H-covered GaN(000-1) surface, neutral Ca atom on Ga's site, H coverage of 3/4 monolayer, surface supercell of 1.05 nm² | rev-vdW-DF2//r2SCAN+rVV10 (remark: r2SCAN+rVV10 missed its lab check; includes a rearrangement of the surface; may include the trapping of the dopant's carrier; the polar slab has an unscreened field) | segregation energy to the 4th atomic layer from the 6th (negative = energetically favored): -0.16 eV
gaseous Ge(NH2)(dmamp), name: amido(1-dimethylamino-2-methyl-2-propoxo)germanium | binary-encounter-Bethe (BEB) theory on Hartree-Fock orbitals with an ωB97M-V threshold (remark: not checked against measurements) | total electron impact ionisation cross-section at 50 eV: 23.1 Å² | total electron impact ionisation cross-section at 70 eV: 24.7 Å² | total electron impact ionisation cross-section at 100 eV: 24.2 Å² | total electron impact ionisation cross-section at 200 eV: 19.4 Å² | total electron impact ionisation cross-section at 500 eV: 11.4 Å² | total electron impact ionisation cross-section at 1000 eV: 6.93 Å²
YMg2Cu9 intermetallic (No. 194), r²SCAN geometry | hybrid DFT (HSE06) | vF (Fermi-surface average): 6.90 ×10⁵ m/s
Si(100)-(2×1) with 0.5 ML NH2 and 0.5 ML H (one of each on every dimer, NH2 all on one side of the row), band of the symmetric C-H stretch of CH3 bonded to C (3 modes per cell) at the reacting site after the step N-H* + Hf(NEtMe)4 → N-Hf(NEtMe)3* + HNEtMe, 1.2 nm² surface cell | r2SCAN+rVV10 (remark: the product may have lower forms) | average bond length for the stretching mode: 1.094 Å | Cartesian force constant of the bonded pair projected onto the bond axis: 29.5 eV/Å²
CH3CCH(ads) → CH3CC(ads) + H(ads) on RuAl(110) with mixed Al/Ru termination | RPBE//rev-vdW-DF2 (remark: not checked against measurements) | reaction energy E_rxn, non-interacting separate adsorbates: 0.30 eV
clean Si-Co-Si trilayer-terminated CoSi2(111), C atom (bonded to 3 C and O) of intact adsorbed tBuOH, areal coverage of 0.91 per square nanometer | r2SCAN ΔSCF on r2SCAN+rVV10 geometries (remark: its lab check passed, but had no case like this) | C 1s core-level binding energy (CLBE, Fermi-level reference, aligned to one measured peak): 286.97 eV
gas-phase ligand exchange Cu(dmap)2 + Al(CH3)3 → Cu(dmap)(CH3) + Al(dmap)(CH3)2, dmap: 1-dimethylamino-2-propoxide | transition-state theory with Eckart tunneling on ωB97M-V//ωB97X-D3(BJ) (remark: not checked against measurements; overstated, as the saddle lies below the reactants; the pair may be trapped as a complex) | log10 of the high-pressure-limit rate constant (cm³ molecule⁻¹ s⁻¹) at 100 °C: -9.7 | log10 of the high-pressure-limit rate constant (cm³ molecule⁻¹ s⁻¹) at 200 °C: -10.8 | log10 of the high-pressure-limit rate constant (cm³ molecule⁻¹ s⁻¹) at 300 °C: -11.8 | log10 of the high-pressure-limit rate constant (cm³ molecule⁻¹ s⁻¹) at 400 °C: -12.4
amorphous oxide of Ga and Zn in the atomic ratio 5:1, Ga atom (bonded to 4 O; to 5 O without the defect; 2.39 Å from the defect) at an O vacancy (charge 0; the missing O was bonded to 3 Ga; nearest metals Ga at 1.5 Å, Ga at 1.7 Å, Ga at 2.4 Å, Ga at 3.1 Å and Ga at 3.4 Å) | HSE06 on r2SCAN geometries (remark: such values missed their lab check; a learned potential made the glass) | C_Q(⁷¹Ga): -27.0 MHz